DFT results

Y4Bi3Te [I4/mmm] / r2SCAN / resistivity times mean free path: 31.6 10⁻¹⁶ Ω m² / resistivity times mean free path, along the best axis: 30.4 10⁻¹⁶ Ω m² / resistivity times mean free path, along the worst axis: 34.3 10⁻¹⁶ Ω m² / spin polarisation of the current, negative for the minority spin: 0.00 %
CaVSi2O6 [C2/c] / Boltzmann equation in r²SCAN+U (remark: without scattering by spins) / ratio of the best direction's lattice thermal conductivity to the worst's at 300 K by the Boltzmann equation in r2SCAN+U: 1.72 / lattice thermal conductivity in its worst direction at 300 K by the Boltzmann equation in r2SCAN+U: 6.32 W/(m K) / mean lattice thermal conductivity at 300 K by the Boltzmann equation in r2SCAN+U: 8.06 W/(m K) / mean lattice thermal conductivity in r2SCAN+U at 300 K in grains of 50 nm: 5.1 W/(m K)
HfPd15Sn4 [P4/mmm] / r²SCAN+rVV10 / net moment: 0.00 μB per atom
Mn3Rh13 [Amm2] / r²SCAN+DMFT at 600 K with a fixed double counting, paramagnetic, with an assumed rate for phonons / resistivity at 600 K by DMFT: 32.2 μΩ cm / paramagnet's Seebeck coefficient at 600 K by DMFT: 1 μV/K
chalcopyrite ZnSiP2 [I-42d] / DD-r²SCANH with spin-orbit coupling / excess of the least direct gap over the band gap by DD-r2SCANH: 0.00 eV
AgHg2InTe4 [I-42m] / r²SCAN+rVV10 / volume: 34.1 Å³ per atom
tetragonal perovskite lead titanium oxide / HSE06 / calculated least direct gap: 3.98 eV
La5IrSe4 [I4/m] / r2SCAN / shear modulus: 27 GPa / Young's modulus: 70 GPa